Calculated properties

With one-shot HSE06 on r2SCAN+rVV10 orbitals and geometries, we obtain for an isolated slab with 6 metal-atom layers built from bulk P21/c ZrO2 in the (111) orientation (unpassivated, 1 Al on Zr sites plus 1 interstitial H per 49 Å² surface cell, dopants in the subsurface cation layer) (remark: not checked against measurements; the k-mesh can miss a band edge) an ionisation energy (face near the dopants) of 7.88 eV, an ionisation energy (far face) of 7.64 eV, an electron affinity (face near the dopants) of 2.65 eV, an electron affinity (far face) of 2.41 eV and a computed band gap (counting any surface states) of 5.23 eV.
Calculations on a freestanding Hf0.5Zr0.5O2 membrane with (101) faces and 8 cation layers, derived from the polar oIII polymorph (Pca2_1) (c polar axis, Hf and Zr ordered in alternate planes, +1.5% biaxial in-plane strain, 1 pairs of OH⁻ (positive face) and H⁺ (negative face) per 38 Å² cell) with r2SCAN+rVV10 (remark: the same calculation in HSE06 missed its lab check; sensitive to the arrangement of H; the k-mesh can miss a band edge) yield an ionisation energy (from the bulk band edge, polarization's positive face) of 7.44 eV and an ionisation energy (from the bulk band edge, polarization's negative face) of 5.91 eV.